Computed values

Q: What does r²SCAN give for Mo3As (space group P4/nmm)?
A: The magnetization M is 0.00 μB per atom.

Q: What does r²SCAN give for Os<sub>2</sub>ZnGa<sub>2</sub> (space group I4/mmm) (remark: the magnetic order is undecided)?
A: The magnetization M is 0.03 μB per atom.

Task: estimate the r²SCAN result for Ti<sub>7</sub>CdB<sub>12</sub>Sb (space group P3m1).
Answer: magnetization M 0.00 μB per atom

Q: What does r²SCAN give for AlSi<sub>2</sub>B<sub>4</sub>O<sub>5</sub>N<sub>4</sub>(OH) (space group P1)?
A: The magnetization M is 0.00 μB per atom.

Task: estimate the HSEsol result for Li<sub>6</sub>InSn<sub>8</sub>Br<sub>24</sub> (space group C2).
Answer: magnetization M 0.00 μB per atom

Task: estimate the r²SCAN result for lanthanum vanadate (space group Cmce).
Answer: magnetization M 0.00 μB per atom

Task: estimate the r²SCAN+rVV10 result for Na2Li4Ti3Cl18 (space group R-3).
Answer: magnetization M 0.00 μB per atom

Task: estimate the r²SCAN result for Pr<sub>2</sub>PdSn<sub>6</sub> (space group Cmmm) (remark: 4f moments left out).
Answer: magnetization M 0.00 μB per atom

Q: What does r²SCAN+rVV10 give for La4Ga6BrF (space group R3m)?
A: The magnetization M is 0.00 μB per atom.

Q: What does r²SCAN give for La<sub>6</sub>Cu<sub>16</sub>InAl<sub>6</sub> (space group Fm-3m)?
A: The magnetization M is 0.00 μB per atom.

Q: What does GGA-PBEsol give for SnTaS<sub>2</sub> (space group R-3m)?
A: The magnetization M is 0.00 μB per atom.

Q: What does HSE give for half-Heusler ZrIrSb?
A: The magnetization M is 0.00 μB per atom.